Computed values

hydroxylated α-cristobalite SiO2(101) (single silanols, 4.9 OH/nm²), reaction O-ZrI3* + NH3 → O-ZrI2(NH2)* + HI (co-reactant's ligand exchange; following O-H* + ZrI4 → O-ZrI3* + HI; the grafted Zr is bonded to one O and one OH of the surface), 1.63 nm² supercell | r2SCAN+rVV10 (remark: not checked against measurements) | adsorption energy before reaction (negative if bound) -1.18 eV | reaction energy (from the separated reactants to the separated products) 0.93 eV | reaction energy (from the separated reactants to the separated products, at the best site found) 0.73 eV | reaction energy (from the separated reactants to the adsorbed products, before desorption) 0.37 eV | desorption energy of the gaseous product 0.57 eV
bare Si(100), with buckled dimers (p(2×2)), reaction Ti(NMe2)4 → Ti(NMe2)3* + NMe2* (dissociative adsorption), 1.18 nm² surface cell | RPBE//r2SCAN+rVV10 (remark: not checked against measurements) | adsorption energy before reaction (negative if bound) -0.87 eV
bare Ge(100), with buckled dimers (p(2×2)), reaction AlCl3 → AlCl2* + Cl* (dissociative adsorption), 1.28 nm² surface cell | rev-vdW-DF2//r2SCAN+rVV10 (remark: not checked against measurements) | adsorption energy before reaction (negative if bound) -1.52 eV | reaction energy (from the separated reactants to the product) -1.05 eV | reaction energy (from the separated reactants to the product, at the best site found) -1.09 eV
amorphous Si3N4 with 4.3 × 10¹⁴ F/cm² and 4.3 × 10¹⁴ NH/cm², etch step (*N)2SiF2 + H(g) → (*N)SiHF2 + *N• (H• breaking the Si-N back bond, from the Si side; once the site has reacted with 1 HF), initial bond lengths of one Si at the site: Si–F 1.58, 1.58 Å and Si–N 1.72, 1.74 Å, 1.74 Å bond cleaved, 1.16 nm² cell | HSE06-D3(BJ)//r2SCAN+rVV10 (remark: not checked against measurements; one patch of a glass that a learned potential made; one site of one small amorphous model; the surface is metastable, as it has a lower form) | adsorption energy before reaction (negative if bound) -0.03 eV